First-principles data

In2SeTe (P3m1) by MACE-MPA-0+D3(BJ) (machine-learned potential) => formation energy -0.37 eV/atom
BBi2In (R3m) by PET-OMat-S (machine-learned potential) => formation energy 0.55 eV/atom
GeO4Si (P3), P3 order with 50% unlike pairs by GGA-PBEsol (remark: doubtful: it includes the strain energy of another functional's geometry) => formation energy -2.23 eV/atom
NbSi4Ti2V (Pmmm) by DFT-LDA (remark: doubtful: it includes the strain energy of another functional's geometry) => formation energy -0.48 eV/atom
Al8La2Ru (P4/mmm) by r2SCAN+rVV10 (remark: doubtful: it includes the strain energy of another functional's geometry) => formation energy -0.41 eV/atom
CoNi2Pd (P-6m2) by GGA-PBE => formation energy 0.06 eV/atom
V2MnFe (P4/mmm) by r2SCAN meta-GGA (remark: doubtful: it includes the strain energy of another functional's geometry) => formation energy -0.07 eV/atom
Pd2SSe3 (Pc) by rev-vdW-DF2 => formation energy -0.28 eV/atom
Mo2S8SnTi (C2/m) by r2SCAN meta-GGA (remark: doubtful: it includes the strain energy of another functional's geometry) => formation energy -0.78 eV/atom
Ag2AuSb3 (Fmm2) by LAK (remark: doubtful: it includes the strain energy of another functional's geometry) => formation energy 0.33 eV/atom
AgLa (Pm-3m) by GGA-PBEsol => formation energy -0.22 eV/atom
B5N2P3 (Imm2) by GGA-PBE => formation energy -0.35 eV/atom
Hf3Co3Ge2Si (P-6) by r2SCAN meta-GGA (remark: doubtful: it includes the strain energy of another functional's geometry) => formation energy -0.65 eV/atom
CoCuFe2 (Cmmm) by GGA-PBE => formation energy 0.08 eV/atom
AlH3S3 (P212121) by MACE-MPA-0 (machine-learned potential) => formation energy -0.46 eV/atom
AlN2Sc (C2/m) by GGA-PBE (remark: doubtful: it includes the strain energy of another functional's geometry) => formation energy -1.41 eV/atom
Hf2Zr2C3N (R3m) by DFT-LDA => formation energy -1.42 eV/atom
Sn2Si3Ge5 (R3m) by r2SCAN+rVV10 (remark: doubtful: it includes the strain energy of another functional's geometry) => formation energy 0.09 eV/atom
MgMnSe2 (I41/amd) by GGA-PBE => formation energy -0.80 eV/atom
Li2HfTeO6 (R3) by revTPSS => formation energy -2.19 eV/atom
C7Si5 (Amm2) by DFT-LDA (remark: doubtful: it includes the strain energy of another functional's geometry) => formation energy 0.73 eV/atom
CdPbS3Sn (I4mm) by PET-OMAD-S (machine-learned potential) => formation energy -0.50 eV/atom
Nb4S7Se (Cm) by PBE+D3(BJ) => formation energy -1.12 eV/atom
NbCu (R-3m) by GGA-PBEsol => formation energy 0.26 eV/atom